crystal  space group  system  method  density of states within about 0.4 eV of the Fermi energy [states/eV per atom]
Nb3GaC2  No. 194  Zr(Nb) (3-fold site), 1-in-24 replacement  TM  0.321